We ran HSE06 on the Ge dangling bond backed by Si_2Ge, with added O, in the interface region of SiO2 on a strain-relaxed Si0.5Ge0.5(001) substrate (0.9 Å into the Si0.5Ge0.5 from interface 1) (remark: one site in one model; the site was built around H, so may be tight; a lower structure may be missing; the passivant also bonds to other atoms; its rebonding leaves an atom further out short of a bond; not checked against measurements) and found that its reaction energy ΔE of passivation by atom exchange with O2 molecules, for a Fermi level in the middle of the Si0.5Ge0.5 band gap (ΔE < 0 if exothermic) is -3.17 eV and its passivation reaction energy (negative if exothermic) from H2O, releasing H2 (Fermi level at mid-gap of Si0.5Ge0.5) is -0.55 eV. We ran r²SCAN on a Si dangling bond (backed by three Si, a centre of the Pb family) with added O near the interface of SiO2 on Si0.75Ge0.25(110) strained to Si (0.8 Å into the Si0.75Ge0.25 from interface 2) (remark: one site in one model; the site was built around H, so may be tight; a lower structure may be missing; the passivant also bonds to other atoms; the defect moves or rebonds away from this site; not checked against measurements) and found that its reaction energy ΔE of passivation by atom exchange with O2 molecules, for a Fermi level in the middle of the Si0.75Ge0.25 band gap (ΔE < 0 if exothermic) is -3.20 eV and its passivation reaction energy (negative if exothermic) from H2O, releasing H2 (Fermi level at mid-gap of Si0.75Ge0.25) is -0.71 eV.